We ran r2SCAN+rVV10 on a (0001) slab of Pa2N2Te [P-3m1] and found that its WF is 4.62 eV.
We ran r2SCAN on a (0 0 1) slab of calcium magnesium palladium silicide CaMg2PdSi [I4/mmm] and found that its WF is 2.59 eV.
We ran PBE on a (1 1 0) slab of B2 TaRu and found that its WF is 4.47 eV.
We ran r2SCAN on a (0001) slab of barium silver germanide BaAgGe [P6_3/mmc] and found that its WF is 1.55 eV.
When a (0001) slab of aluminum tantalum nitride AlTaN2 [P6_3/mmc] is calculated with r2SCAN, the WF is 4.32 eV.
When the (001) surface of BaScGe [P4/nmm] is calculated with PBE, the WF is 2.09 eV.
We ran r2SCAN on the (112) surface of Zr2Ga [I4/mcm] and found that its WF is 3.53 eV.
We ran r2SCAN+rVV10 on a (1 0 0) slab of nickel selenide NiSe2 [Fd-3m] (NSP calculation) and found that its WF is 4.99 eV.
When a (10-14) slab of Cu3Ga4Al intermetallic [R-3m] is calculated with r2SCAN, the WF is 4.34 eV.
We ran PBE on a (2 0 1) slab of Sc2MgGa2 intermetallic [P4/mbm] and found that its WF is 3.97 eV.
When a (1 0 0) slab of ZrGaSn intermetallic [Cmmm] is calculated with r2SCAN, the WF is 3.92 eV.
We ran PBE on the (100) surface of rock-salt ZrN [Fm-3m] and found that its WF is 2.29 eV. As measured, ZrN (Fm-3m) has a work function of 3.9 eV.